Relaxed structures from a DFT study of a free-standing 1.11 nm thick (001) film of NiSi (Pnma); 16 atomic layers, both faces Si-terminated and cut 0.59 Å above the next Ni layer, with 5.9 F atoms/nm² adsorbed in an ordered layer on the top face

They can include metastable forms, forms that only their symmetry keeps from distorting, and reference structures, such as a clean host or a free molecule. Many lattices were held, and may come from another functional.

A film (1 F, 8 Ni and 8 Si atoms), relaxed in PBEsol:
17
Lattice="3.3378 0 0 0 5.1166 0 0 0 25.2" pbc="T T F"
Si 0.813 4.119 7.67
Ni 2.482 2.625 8.076
Ni 2.482 0.02 8.72
Si 0.813 1.582 9.196
Si 2.482 3.442 10.227
Ni 0.813 5.018 10.75
Ni 0.813 2.446 11.444
Si 2.482 0.854 12.012
Si 0.813 4.134 12.949
Ni 2.482 2.539 13.531
Ni 2.482 5.08 14.189
Si 0.813 1.537 14.715
Si 2.482 3.43 15.797
Ni 0.813 4.978 16.234
Ni 0.813 2.314 16.848
Si 2.482 0.75 17.462
F 2.482 0.448 19.05

A film (1 F, 8 Ni and 8 Si atoms), relaxed in r2SCAN:
17
Lattice="3.3378 0 0 0 5.1166 0 0 0 25.2" pbc="T T F"
Si 0.813 4.107 7.629
Ni 2.482 2.623 8.051
Ni 2.482 0.01 8.681
Si 0.813 1.577 9.166
Si 2.482 3.444 10.194
Ni 0.813 5.029 10.746
Ni 0.813 2.456 11.42
Si 2.482 0.855 12.02
Si 0.813 4.138 12.937
Ni 2.482 2.532 13.548
Ni 2.482 5.075 14.189
Si 0.813 1.54 14.744
Si 2.482 3.437 15.824
Ni 0.813 4.989 16.265
Ni 0.813 2.318 16.871
Si 2.482 0.754 17.505
F 2.482 0.432 19.078
